Compound, Space group, Case, Theory, Remark, Result
NiAl, Pm-3m, "free-standing 1.46 nm diameter [110] nanowire, 58 atoms per repeat, as Al29Ni29, 300 K, current along the wire, by projection on atomic spheres", r²SCAN, a slightly lower magnetic state may exist, share of the ballistic conductance (on the undercoordinated atoms) 62.0 %
MoSi2, I4/mmm, "free-standing 0.8 nm diameter [100] nanowire, 12 atoms per repeat, as Mo4Si8, 300 K, current along the wire, by projection on atomic spheres", r²SCAN, another spin state competes, share of the ballistic conductance (on the undercoordinated atoms) 98.0 %
AlIr, Pm-3m, "substrate-free layer, 0.64 nm thick, parallel to the (110) plane, 3 atomic layers thick, top surface covered by an ordered chlorine overlayer at 7.9 atoms nm⁻², T = 300 K, current ∥ [001], from atomic-sphere projections", r²SCAN, the adsorbed atoms are so close that they probably repel and overlap, "share of the ballistic conductance (on the adsorbed Cl) 3.3 %; share of the ballistic conductance (layer 1 from the top, Al/Ir) 27.4 %; share of the ballistic conductance (layer 2 from the top, Al/Ir) 29.4 %; share of the ballistic conductance (layer 3 from the top, Al/Ir) 39.9 %"
NiSi, Pnma, "substrate-free layer, 1.84 nm thick, parallel to the (010) plane, 11 atomic layers thick, top surface covered by an ordered hydrogen overlayer at 3.5 atoms nm⁻², T = 300 K, current ∥ [100], from atomic-sphere projections", r²SCAN, -, "share of the ballistic conductance (on the adsorbed H) 0.1 %; share of the ballistic conductance (layer 1 from the top, Ni/Si) 10.0 %; share of the ballistic conductance (layer 2 from the top, Ni/Si) 8.1 %; share of the ballistic conductance (layer 3 from the top, Ni/Si) 8.0 %; share of the ballistic conductance (layer 4 from the top, Ni/Si) 8.3 %; share of the ballistic conductance (layer 5 from the top, Ni/Si) 8.7 %"
CoSi2, Fm-3m, "free-standing 1.2 nm diameter [100] nanowire, 48 atoms per repeat, as Co16Si32, 300 K, current along the wire, by projection on atomic spheres", r²SCAN, "magnetic here, unlike the bulk, perhaps spuriously; functionals differ widely on its moments; its moments gain little, and may vanish with more k-points", share of the ballistic conductance (on the undercoordinated atoms) 67.0 %
Ni₂Si, Pnma, "substrate-free layer, 0.35 nm thick, parallel to the (001) plane, 6-atomic-layer slab, Ni-terminated on both sides, unrelaxed spacing of 0.64 Å to the subsurface Si layer, T = 300 K, transport along [010], projected onto atomic spheres", r²SCAN, -, "share of the ballistic conductance (layer 1 from the top, Ni) 22.4 %; share of the ballistic conductance (layer 2 from the top, Si) 4.7 %; share of the ballistic conductance (layer 3 from the top, Ni) 22.8 %"
Cu, Fm-3m, "substrate-free layer, 1.77 nm thick, parallel to the (110) plane, 14 ML, T = 300 K, I ∥ [1-10], atomic-sphere projection", r²SCAN, -, share of the ballistic conductance (layer 7 from the top) 7.3 %
Al₂Cu, I4/mcm, "substrate-free layer, 0.57 nm thick, parallel to the (110) plane, 5 atomic layers, Al termination on both faces, as-cut d_12 = 1.35 Å to the subsurface Al layer, ordered F overlayer on the top face, coverage 4.9 atoms nm⁻², T = 300 K, I ∥ [001], atomic-sphere projection", r²SCAN, -, "share of the ballistic conductance (on the adsorbed F) 3.4 %; share of the ballistic conductance (layer 1 from the top, Al) 18.6 %; share of the ballistic conductance (layer 2 from the top, Al) 6.2 %; share of the ballistic conductance (layer 3 from the top, Cu) 41.7 %; share of the ballistic conductance (layer 4 from the top, Al) 8.4 %; share of the ballistic conductance (layer 5 from the top, Al) 21.8 %"
Ir, Fm-3m, "free-standing 3.11 nm thick (111) film, 14 atomic layers, with 7.8 H atoms/nm² adsorbed in an ordered layer on the top face, 300 K, current along [10-1], by projection on atomic spheres", r²SCAN, -, share of the ballistic conductance (on the adsorbed H) 0.0 %; share of the ballistic conductance (layer 1 from the top) 7.1 %; share of the ballistic conductance (layer 2 from the top) 6.6 %; share of the ballistic conductance (layer 3 from the top) 6.3 %; share of the ballistic conductance (layer 4 from the top) 6.8 %; share of the ballistic conductance (layer 5 from the top) 7.0 %
PtAl, P213, "free-standing 1.13 nm thick (111) film, 16 atomic layers, unlike faces with the top one Pt-terminated and cut 0.87 Å above the next Al layer, 300 K, current along [10-1], by projection on atomic spheres", r²SCAN, -, "share of the ballistic conductance (layer 7 from the top, Pt) 14.0 %; share of the ballistic conductance (layer 8 from the top, Al) 0.5 %; share of the ballistic conductance (layer 9 from the top, Pt) 4.7 %; share of the ballistic conductance (layer 10 from the top, Al) 1.9 %; share of the ballistic conductance (layer 11 from the top, Pt) 14.5 %; share of the ballistic conductance (layer 12 from the top, Al) 0.9 %"
Mo, Im-3m, "substrate-free layer, 2.9 nm thick, parallel to the (110) plane, 13 ML, T = 300 K, I ∥ [1-1-1], atomic-sphere projection", r²SCAN, -, share of the ballistic conductance (layer 7 from the top) 7.0 %
CoSi, P2₁3, "substrate-free layer, 0.66 nm thick, parallel to the (100) plane, thickness 12 atomic layers, Co and Si outermost on each face, cut 1.32 Å above the subsurface Co/Si layer, 300 K, current flow in the less conducting <100> direction of the film plane, resolved by atomic-sphere projection", r²SCAN, "magnetic here, unlike the bulk, perhaps spuriously; functionals differ widely on its moments", "share of the ballistic conductance (layer 7 from the top, Co) 13.9 %; share of the ballistic conductance (layer 8 from the top, Si) 1.3 %; share of the ballistic conductance (layer 9 from the top, Si) 1.5 %; share of the ballistic conductance (layer 10 from the top, Co) 15.8 %; share of the ballistic conductance (layer 11 from the top, Co) 17.9 %; share of the ballistic conductance (layer 12 from the top, Si) 3.2 %"
AlRh, Pm-3m, "substrate-free layer, 1.04 nm thick, parallel to the (100) plane, 7-atomic-layer slab, Al termination on both surfaces, 300 K, current ∥ [010], atomic-sphere projection", r²SCAN, "the relaxation wasn't fully converged; magnetic here, unlike the bulk, perhaps spuriously; functionals differ widely on its moments", "share of the ballistic conductance (layer 1 from the top, Al) 7.7 %; share of the ballistic conductance (layer 2 from the top, Rh) 31.5 %; share of the ballistic conductance (layer 3 from the top, Al) 2.0 %; share of the ballistic conductance (layer 4 from the top, Rh) 17.5 %"
Ru, P63/mmc, "free-standing 0.7 nm thick (10-10) film, 6 atomic layers, both faces Ru-terminated and cut 0.78 Å above the next layer, with 8.7 O atoms/nm² adsorbed in an ordered layer on the top face, 300 K, current along [1-210], by projection on atomic spheres", r²SCAN, "magnetic here, unlike the bulk, perhaps spuriously; functionals differ widely on its moments", share of the ballistic conductance (on the adsorbed O) 3.5 %; share of the ballistic conductance (layer 1 from the top) 19.4 %; share of the ballistic conductance (layer 2 from the top) 15.2 %; share of the ballistic conductance (layer 3 from the top) 15.6 %; share of the ballistic conductance (layer 4 from the top) 15.9 %; share of the ballistic conductance (layer 5 from the top) 13.6 %
ScAl₃, Pm-3m, "free-standing wire, 0.78 nm across and running along [110],, periodic Al₁₂Sc₄ cell of 16 atoms, current parallel to the wire at 300 K, weighted by atomic-sphere projections", r²SCAN, "magnetic here, unlike the bulk, perhaps spuriously; functionals differ widely on its moments; its moments gain little, and may vanish with more k-points", share of the ballistic conductance (on the undercoordinated atoms) 95.0 %
Au, Fm-3m, "free-standing 1.17 nm thick (110) film, 8 atomic layers, 300 K, current along [1-10], by projection on atomic spheres", r²SCAN, -, share of the ballistic conductance (layer 1 from the top) 12.4 %; share of the ballistic conductance (layer 2 from the top) 12.8 %; share of the ballistic conductance (layer 3 from the top) 12.3 %; share of the ballistic conductance (layer 4 from the top) 12.5 %
Ag, Fm-3m, "substrate-free layer, 2.37 nm thick, parallel to the (111) plane, 10 ML, T = 300 K, I ∥ [10-1], atomic-sphere projection", r²SCAN, -, share of the ballistic conductance (layer 1 from the top) 10.0 %; share of the ballistic conductance (layer 2 from the top) 9.9 %; share of the ballistic conductance (layer 3 from the top) 10.0 %; share of the ballistic conductance (layer 4 from the top) 10.0 %; share of the ballistic conductance (layer 5 from the top) 10.0 %
AlCo, Pm-3m, "free-standing wire, 0.96 nm across and running along [100],, periodic Al₉Co₉ cell of 18 atoms, current parallel to the wire at 300 K, weighted by atomic-sphere projections", PBEsol, -, share of the ballistic conductance (on the undercoordinated atoms) 82.0 %
TiSi2, Fddd, "free-standing 1.24 nm thick (111) film, with a the shortest axis and c the longest, 20 atomic layers, both faces Si-terminated and cut 0.28 Å above the next Si layer, 300 K, current along [1-10], by projection on atomic spheres", r²SCAN, partly reconstructed from the ideal cut, "share of the ballistic conductance (layer 7 from the top, Si) 1.1 %; share of the ballistic conductance (layer 8 from the top, Si) 1.2 %; share of the ballistic conductance (layer 9 from the top, Si) 1.1 %; share of the ballistic conductance (layer 10 from the top, Ti) 10.7 %"
MoP, P-6m2, "substrate-free layer, 1.75 nm thick, parallel to the (0001) plane, 11 atomic layers, Mo-terminated on both sides, ordered N adlayer of 5.5 atoms/nm² on the top surface, T = 300 K, transport along [11-20], projected onto atomic spheres", r²SCAN, -, "share of the ballistic conductance (layer 6 from the top, P) 0.8 %; share of the ballistic conductance (layer 7 from the top, Mo) 14.0 %; share of the ballistic conductance (layer 8 from the top, P) 0.9 %; share of the ballistic conductance (layer 9 from the top, Mo) 19.0 %; share of the ballistic conductance (layer 10 from the top, P) 0.7 %; share of the ballistic conductance (layer 11 from the top, Mo) 18.8 %"